DFT results

With r2SCAN meta-GGA, we obtain for GaAlP2 (space group Pmm2) a S-wave velocity of the polycrystalline material of 4.126 km/s and a ΘD (elastic) of 499.0 K.
With HSEsol, we obtain for NbV6 (space group R-3, no. 148) (at the lattice parameters of Ta6Nb) (remark: doubtful: this method may have relaxed the cell to another structure than the given one) a mean density of states in a window of roughly ±0.2 eV centred on EF of 0.940 states/eV per atom.
Calculations on ZnBeS2 (space group P-4m2, no. 115) ((001) biaxial strain, ε = -3%) with r2SCAN meta-GGA yield an a-axis length of 3.501 Å, a c-axis length of 5.336 Å, a D_calc of 3.516 g/cm^3, an average nearest-neighbour interatomic distance of 2.160 Å, a minimum first-shell coordination distance d_min of Zn of 2.292 Å and a longest Zn bond length in the first coordination shell of 2.292 Å.
Calculations on ZnPbCs2F6 (space group Fm-3m, no. 225) with r2SCAN meta-GGA yield an electron effective mass m* of 0.86 mₑ.
Calculations on Rh5Mg (space group P-62m, no. 189) with HSE06 hybrid DFT (remark: without LO-TO splitting) yield a highest phonon wavenumber at q = 0 (without LO–TO splitting) of 321 cm^-1.
Calculations on Ag2BaSiTe2SSe (space group Cm, no. 8) with r2SCAN meta-GGA yield an electron effective mass m* of 0.19 mₑ.
Calculations on TiP2O6F2 (space group P-3m1, no. 164) with HSE06+D3 (remark: doubtful: two programs disagree under rVV10) yield a c-axis length of 6.016 Å.
Calculations on LiGeNO (space group R3m) with DFT (PBEsol) yield a low-frequency dielectric constant of 8.1.
With r2SCAN meta-GGA, we obtain for Ga2InBPN3 (space group Cm, no. 8) (remark: without LO-TO splitting) a highest phonon wavenumber at q = 0 (without LO–TO splitting) of 1001 cm^-1.
Calculations on CdPb3S2Se2 (space group R3m, no. 160) (uniaxial strain ∥ [11-20]: -1.5%) with r²SCANh+SOC yield a calculated bandgap energy of 0.69 eV.
Calculations on ZrRuTe (space group F-43m) with WC yield a directionally averaged hole effective mass (harmonic mean) of 0.714 mₑ.
Calculations on MoZrN2 (space group P-6m2, no. 187) with BLYP yield a mean density of states in a window of roughly ±0.2 eV centred on EF of 0.538 states/eV per atom and a mean Fermi speed of 2.556 10⁵ m/s.
With r2SCAN meta-GGA, we obtain for Ca2La4Hf2ON (space group I4/mmm) (remark: without LO-TO splitting) a highest phonon wavenumber at q = 0 (without LO–TO splitting) of 408 cm^-1.
Calculations on lanthanum lutetium oxide (space group P-6m2, no. 187) with PET-MAD-S 1.6 (machine-learned potential) yield a bulk modulus B0 of 101 GPa.
With r²SCAN+rVV10, we obtain for CoIr5 (space group P4/mmm) a magnetic moment of 0.34 Bohr magnetons per atom.
With HSE06 hybrid DFT, we obtain for Ag2CdGeS4 (space group I-4) (+0.75% biaxial strain in the (001) plane) a lowest Γ-point phonon frequency excluding acoustic modes (imaginary reported as negative) of 33.54 cm^-1.
Calculations on InPd3 (space group R-3m, no. 166) with DFT-LDA yield a mean density of states in a window of roughly ±0.4 eV centred on EF of 0.808 states/eV per atom.
With DFT-LDA, we obtain for ZnNaRbS2 (space group C2/c, no. 15) (+1.8% shear deformation between [010] and [100]) a calculated bandgap energy of 2.23 eV.
With r2SCAN meta-GGA, we obtain for Co2AlSi2 (space group P-3m1) (+1% biaxial strain in the (0001) plane) a mean density of states in a window of roughly ±0.2 eV centred on EF of 0.298 states/eV per atom, a strain-induced change in total energy of 2.899 meV/atom and an average in-plane normal stress (+ tensile, − compressive) of 3.753 GPa.
With PET-OMAD-S+D3(BJ) (machine-learned potential), we obtain for HfSeH2 (space group R-3m, no. 166) a formation energy per atom of -0.81 eV/atom.
With TASK, we obtain for AgCsI2 (space group P4/nmm, no. 129) a directionally averaged hole effective mass (harmonic mean) of 0.708 mₑ.
Calculations on Ag2Cu2Ca (space group I4/mmm, no. 139) with PET-OMat-S (machine-learned potential) (remark: without LO-TO splitting) yield a highest phonon wavenumber at q = 0 (without LO–TO splitting) of 239 cm^-1.
Calculations on Ni3Sn-type Rh3Mo with DFT (PBEsol) yield a mean density of states in a window of roughly ±0.4 eV centred on EF of 0.791 states/eV per atom and a highest Gamma-point phonon wavenumber of the calculated cell of 244.1 cm^-1.
With WC, we obtain for AlNi6Zr (space group P4/mmm, no. 123) a mean density of states in a window of roughly ±0.2 eV centred on EF of 0.753 states/eV per atom.